| Formula | Space group | System | Method | Remark | Formation enthalpy [eV atom⁻¹] | experiment |
|---|---|---|---|---|---|---|
| CsRbSnI6 | F-43m | - | DFT (PBE) | - | -1.03 | - |
| As4S2OSe3 | - | sheet | DFT-LDA | doubtful: it includes the strain energy of another functional's geometry | -0.17 | - |
| antifluorite Mg2Sn | - | - | SevenNet-0 (machine-learned potential) | - | -0.19 | formation enthalpy -76.57 kJ/mol (antifluorite, 300 K) |
| MgAl2H8 | P-3m1 | sheet, 1 layer | PBEsol+D3(BJ) | - | 0.07 | - |
| ordered Sc0.25In0.25Al0.5N | P3m1 | - | r2SCAN+D3(BJ) | - | -1.25 | - |
| YAgIn | I4mm | - | DFT (PBE) | - | -0.31 | - |
| VFeB2 | Amm2 | - | r2SCAN meta-GGA | doubtful: it includes the strain energy of another functional's geometry | -0.56 | - |
| ordered Hf0.75Zr0.25SiS | I4mm | - | PET-OMat-S+D3(BJ) (machine-learned potential) | - | -1.34 | - |
| Ag12Sn3Sb | Pmm2 | - | SevenNet-l3i5 (machine-learned potential) | - | -0.01 | - |
| CsVBr3 | P63/mmc | - | DFT (PBE) | not the ground state; doubtful: it includes the strain energy of another functional's geometry | -1.50 | - |
| CdSnPBi | R3m | - | DFT (PBE) | - | -0.01 | - |
| ordered Sb2S0.5SeTe1.5 | Cm | - | r2SCAN+rVV10 | doubtful: it includes the strain energy of another functional's geometry | -0.18 | - |
| TiCrC2 | R-3m | - | optB86b-vdW | doubtful: it includes the strain energy of another functional's geometry | -0.44 | - |
| NbWMoS6 | Cm | two-dimensional (2D) nanosheet, 1 layer thick | PET-OMat-S (machine-learned potential) | doubtful: it includes the strain energy of another functional's geometry | -0.93 | - |
| SnPtS4 | P2/m | two-dimensional (2D) nanosheet, 1 layer thick | PBE+D3(BJ) | - | -0.41 | - |
| ordered HfSi0.5Ge0.5O4 | Immm | - | DFT (PBE) | - | -2.72 | - |